First-principles data

crystal & case & method & remark & result \\
\hline
fluorine-passivated Si(100)-2×1 surface with one fluorine atom on each dimer atom & etch step (*Si)2(*SiF)SiF + HF(g) → (*Si)(*SiF)SiF2 + *SiH (HF breaking the Si-Si back bond; biaxially strained by -2%), in-plane cell area of 1.14 nm² & HSE06-D3(BJ)//r2SCAN+rVV10 & its k-points omit Γ, so the gap may be too wide & computed gap of the thin slab with its surface states (before the step) 1.87 eV; highest occupied level of the slab (before the step, relative to vacuum) -6.96 eV; lowest unoccupied level of the slab (before the step, relative to vacuum) -5.09 eV; computed gap of the thin slab with its surface states (at the transition state) 1.74 eV; computed gap of the thin slab with its surface states (with the products adsorbed) 1.89 eV \\
α-cristobalite SiO2(101) with 4.9 Si-CH3 per nm² & etch step (*O)3Si(CH3) + HCl(g) → (*O)3SiCl + CH4(g) (HCl replacing CH3), in-plane cell area of 1.63 nm² & HSE06-D3(BJ)//r2SCAN+rVV10 & - & computed gap of the thin slab with its surface states (before the step) 7.36 eV; highest occupied level of the slab (before the step, relative to vacuum) -8.14 eV; lowest unoccupied level of the slab (before the step, relative to vacuum) -0.78 eV; computed gap of the thin slab with its surface states (at the transition state) 5.96 eV; computed gap of the thin slab with its surface states (after the step, with any gaseous product gone) 7.49 eV; highest occupied level of the slab (after the step, with any gaseous product gone, relative to vacuum) -8.32 eV \\